Computed values

Task: estimate the r2SCAN+rVV10 result for the etch step *Al + *NH + HF(g) + HF(g) → *Al-F + *NH-H + HF(g) (HF splitting its H-F bond over Al and NH, with a second HF as the proton's relay) on AlN(10-10) with coadsorbed NH2 (one on each surface Al) and H (one on each surface N) (0.93 nm² cell) (remark: other bonds change too; the saddle covers only a later part of the step).
Answer: Al-F distance at the transition state (a bond that the reaction forms) 2.25 Å, F-H distance at the transition state (a bond that the reaction forms) 1.04 Å, N-H distance at the transition state (a bond that the reaction forms) 1.02 Å, F···H distance in the TS, shorter of the two bonds that break 1.28 Å and F-H bond length at the saddle point, longer of two broken bonds 2.10 Å